DFT results

RuPt<sub>2</sub>Al<sub>4</sub> [R-3m]
functional: DFT-r2SCAN
absorption cross section per particle volume (C<sub>abs</sub>/V) for a small sphere immersed in water, 400 to 700 nm: 18 μm²/μm³
absorption cross section per particle volume (C<sub>abs</sub>/V) for a small sphere immersed in water, 700 to 1350 nm: 8.1 μm²/μm³

Nb2ZnIn [P4/mmm]
functional: DFT-r2SCAN
absorption cross section per particle volume (C<sub>abs</sub>/V) for a small sphere immersed in water, 400 to 700 nm: 12 μm²/μm³
absorption cross section per particle volume (C<sub>abs</sub>/V) for a small sphere immersed in water, 700 to 1350 nm: 6.0 μm²/μm³

Sr<sub>2</sub>CuZn<sub>3</sub>Ge<sub>4</sub> [P-4m2]
functional: DFT-r2SCAN
absorption cross section per particle volume (C<sub>abs</sub>/V) for a small sphere immersed in water, 400 to 700 nm: 15 μm²/μm³
absorption cross section per particle volume (C<sub>abs</sub>/V) for a small sphere immersed in water, 700 to 1350 nm: 6.3 μm²/μm³

Sr3Al2Ge2 [C2/m]
functional: DFT-r2SCAN
absorption cross section per particle volume (C<sub>abs</sub>/V) for a small sphere immersed in water, 400 to 700 nm: 15 μm²/μm³
absorption cross section per particle volume (C<sub>abs</sub>/V) for a small sphere immersed in water, 700 to 1350 nm: 6.2 μm²/μm³

Sc5Mg2Rh2Cu [P4/mbm]
functional: DFT-r2SCAN
absorption cross section per particle volume (C<sub>abs</sub>/V) for a small sphere immersed in water, 400 to 700 nm: 21 μm²/μm³
absorption cross section per particle volume (C<sub>abs</sub>/V) for a small sphere immersed in water, 700 to 1350 nm: 6.0 μm²/μm³

Sr2ScRh4Sn3 [P-4m2]
functional: DFT-r2SCAN
absorption cross section per particle volume (C<sub>abs</sub>/V) for a small sphere immersed in water, 400 to 700 nm: 19 μm²/μm³
absorption cross section per particle volume (C<sub>abs</sub>/V) for a small sphere immersed in water, 700 to 1350 nm: 6.3 μm²/μm³

Ac [Fm-3m]
functional: DFT-r2SCAN
absorption cross section per particle volume (C<sub>abs</sub>/V) for a small sphere immersed in water, 400 to 700 nm: 15 μm²/μm³
absorption cross section per particle volume (C<sub>abs</sub>/V) for a small sphere immersed in water, 700 to 1350 nm: 4.0 μm²/μm³

LaNi2Al [Pmmn]
functional: DFT-r2SCAN
absorption cross section per particle volume (C<sub>abs</sub>/V) for a small sphere immersed in water, 400 to 700 nm: 19 μm²/μm³
absorption cross section per particle volume (C<sub>abs</sub>/V) for a small sphere immersed in water, 700 to 1350 nm: 4.5 μm²/μm³

Y<sub>2</sub>MnCuC [P4/mmm]
functional: DFT-r2SCAN
absorption cross section per particle volume (C<sub>abs</sub>/V) for a small sphere immersed in water, 400 to 700 nm: 19 μm²/μm³
absorption cross section per particle volume (C<sub>abs</sub>/V) for a small sphere immersed in water, 700 to 1350 nm: 8.6 μm²/μm³

La3MgCu2 [P4/mmm]
functional: DFT-r2SCAN
absorption cross section per particle volume (C<sub>abs</sub>/V) for a small sphere immersed in water, 400 to 700 nm: 23 μm²/μm³
absorption cross section per particle volume (C<sub>abs</sub>/V) for a small sphere immersed in water, 700 to 1350 nm: 6.0 μm²/μm³

Sc<sub>2</sub>Ir<sub>5</sub>GeSi<sub>2</sub> [P4/mbm]
functional: DFT-r2SCAN
absorption cross section per particle volume (C<sub>abs</sub>/V) for a small sphere immersed in water, 400 to 700 nm: 13 μm²/μm³
absorption cross section per particle volume (C<sub>abs</sub>/V) for a small sphere immersed in water, 700 to 1350 nm: 3.3 μm²/μm³

SrZn<sub>3</sub>In<sub>9</sub> [C2/m]
functional: DFT-r2SCAN
absorption cross section per particle volume (C<sub>abs</sub>/V) for a small sphere immersed in water, 400 to 700 nm: 5.5 μm²/μm³
absorption cross section per particle volume (C<sub>abs</sub>/V) for a small sphere immersed in water, 700 to 1350 nm: 1.6 μm²/μm³

SmBi [Fm-3m]
functional: r2SCAN+rVV10
absorption cross section per particle volume (C<sub>abs</sub>/V) for a small sphere immersed in water, 400 to 700 nm: 12 μm²/μm³
absorption cross section per particle volume (C<sub>abs</sub>/V) for a small sphere immersed in water, 700 to 1350 nm: 5.2 μm²/μm³

Sr<sub>3</sub>Pt<sub>7</sub>Sn<sub>2</sub> [R-3m]
functional: DFT-r2SCAN
absorption cross section per particle volume (C<sub>abs</sub>/V) for a small sphere immersed in water, 400 to 700 nm: 21 μm²/μm³
absorption cross section per particle volume (C<sub>abs</sub>/V) for a small sphere immersed in water, 700 to 1350 nm: 4.1 μm²/μm³

Ba<sub>2</sub>Ni<sub>2</sub>Sn<sub>2</sub>N [C2/m]
functional: DFT-r2SCAN
absorption cross section per particle volume (C<sub>abs</sub>/V) for a small sphere immersed in water, 400 to 700 nm: 24 μm²/μm³
absorption cross section per particle volume (C<sub>abs</sub>/V) for a small sphere immersed in water, 700 to 1350 nm: 7.4 μm²/μm³

CaPd<sub>4</sub>Bi [F-43m]
functional: DFT-r2SCAN
absorption cross section per particle volume (C<sub>abs</sub>/V) for a small sphere immersed in water, 400 to 700 nm: 18 μm²/μm³
absorption cross section per particle volume (C<sub>abs</sub>/V) for a small sphere immersed in water, 700 to 1350 nm: 5.6 μm²/μm³

YHfTiIr2 [I-4m2]
functional: DFT-r2SCAN
absorption cross section per particle volume (C<sub>abs</sub>/V) for a small sphere immersed in water, 400 to 700 nm: 14 μm²/μm³
absorption cross section per particle volume (C<sub>abs</sub>/V) for a small sphere immersed in water, 700 to 1350 nm: 6.2 μm²/μm³

PtAgAu<sub>2</sub> [P4/mmm]
functional: DFT-r2SCAN
absorption cross section per particle volume (C<sub>abs</sub>/V) for a small sphere immersed in water, 400 to 700 nm: 19 μm²/μm³
absorption cross section per particle volume (C<sub>abs</sub>/V) for a small sphere immersed in water, 700 to 1350 nm: 5.3 μm²/μm³

AgAu<sub>2</sub>Sn<sub>2</sub> [Immm]
functional: DFT-r2SCAN
absorption cross section per particle volume (C<sub>abs</sub>/V) for a small sphere immersed in water, 400 to 700 nm: 9.9 μm²/μm³
absorption cross section per particle volume (C<sub>abs</sub>/V) for a small sphere immersed in water, 700 to 1350 nm: 2.4 μm²/μm³

Co2Ir [Immm]
functional: DFT-r2SCAN
absorption cross section per particle volume (C<sub>abs</sub>/V) for a small sphere immersed in water, 400 to 700 nm: 12 μm²/μm³
absorption cross section per particle volume (C<sub>abs</sub>/V) for a small sphere immersed in water, 700 to 1350 nm: 3.6 μm²/μm³

La<sub>2</sub>PdPt<sub>4</sub>Ge<sub>3</sub> [P-4m2]
functional: DFT-r2SCAN
absorption cross section per particle volume (C<sub>abs</sub>/V) for a small sphere immersed in water, 400 to 700 nm: 19 μm²/μm³
absorption cross section per particle volume (C<sub>abs</sub>/V) for a small sphere immersed in water, 700 to 1350 nm: 7.3 μm²/μm³

Mg<sub>5</sub>ZrAg<sub>6</sub> [Immm]
functional: DFT-r2SCAN
absorption cross section per particle volume (C<sub>abs</sub>/V) for a small sphere immersed in water, 400 to 700 nm: 17 μm²/μm³
absorption cross section per particle volume (C<sub>abs</sub>/V) for a small sphere immersed in water, 700 to 1350 nm: 3.4 μm²/μm³

NaCu<sub>6</sub>Se<sub>4</sub> [R-3m]
functional: DFT-r2SCAN
absorption cross section per particle volume (C<sub>abs</sub>/V) for a small sphere immersed in water, 400 to 700 nm: 9.5 μm²/μm³
absorption cross section per particle volume (C<sub>abs</sub>/V) for a small sphere immersed in water, 700 to 1350 nm: 9.5 μm²/μm³

Mg<sub>2</sub>ZrIn<sub>4</sub> [I4/mmm]
functional: DFT-r2SCAN
absorption cross section per particle volume (C<sub>abs</sub>/V) for a small sphere immersed in water, 400 to 700 nm: 12 μm²/μm³
absorption cross section per particle volume (C<sub>abs</sub>/V) for a small sphere immersed in water, 700 to 1350 nm: 4.1 μm²/μm³

LaMgZn [Pmma]
functional: DFT-r2SCAN
absorption cross section per particle volume (C<sub>abs</sub>/V) for a small sphere immersed in water, 400 to 700 nm: 21 μm²/μm³
absorption cross section per particle volume (C<sub>abs</sub>/V) for a small sphere immersed in water, 700 to 1350 nm: 4.2 μm²/μm³

ThBe<sub>13</sub> [Fm-3c]
functional: DFT-r2SCAN
absorption cross section per particle volume (C<sub>abs</sub>/V) for a small sphere immersed in water, 400 to 700 nm: 12 μm²/μm³
absorption cross section per particle volume (C<sub>abs</sub>/V) for a small sphere immersed in water, 700 to 1350 nm: 7.0 μm²/μm³

Ca<sub>2</sub>Pd<sub>4</sub>AlGe<sub>3</sub> [P-4m2]
functional: DFT-r2SCAN
absorption cross section per particle volume (C<sub>abs</sub>/V) for a small sphere immersed in water, 400 to 700 nm: 35 μm²/μm³
absorption cross section per particle volume (C<sub>abs</sub>/V) for a small sphere immersed in water, 700 to 1350 nm: 5.1 μm²/μm³

Sc2RhPt5 [Pbam]
functional: DFT-r2SCAN
absorption cross section per particle volume (C<sub>abs</sub>/V) for a small sphere immersed in water, 400 to 700 nm: 7.9 μm²/μm³
absorption cross section per particle volume (C<sub>abs</sub>/V) for a small sphere immersed in water, 700 to 1350 nm: 5.4 μm²/μm³

Mo<sub>3</sub>IrB<sub>3</sub> [Cmcm]
functional: DFT-r2SCAN
absorption cross section per particle volume (C<sub>abs</sub>/V) for a small sphere immersed in water, 400 to 700 nm: 12 μm²/μm³
absorption cross section per particle volume (C<sub>abs</sub>/V) for a small sphere immersed in water, 700 to 1350 nm: 3.2 μm²/μm³

MgCuSn<sub>2</sub>P<sub>4</sub> [I-4]
functional: DFT-r2SCAN
absorption cross section per particle volume (C<sub>abs</sub>/V) for a small sphere immersed in water, 400 to 700 nm: 7.5 μm²/μm³
absorption cross section per particle volume (C<sub>abs</sub>/V) for a small sphere immersed in water, 700 to 1350 nm: 11 μm²/μm³

CaLaPd<sub>2</sub>Cu<sub>2</sub> [P-3m1]
functional: DFT-r2SCAN
absorption cross section per particle volume (C<sub>abs</sub>/V) for a small sphere immersed in water, 400 to 700 nm: 17 μm²/μm³
absorption cross section per particle volume (C<sub>abs</sub>/V) for a small sphere immersed in water, 700 to 1350 nm: 6.9 μm²/μm³

Sc<sub>3</sub>Ru<sub>2</sub>Cu [Cmmm]
functional: DFT-r2SCAN
absorption cross section per particle volume (C<sub>abs</sub>/V) for a small sphere immersed in water, 400 to 700 nm: 16 μm²/μm³
absorption cross section per particle volume (C<sub>abs</sub>/V) for a small sphere immersed in water, 700 to 1350 nm: 6.7 μm²/μm³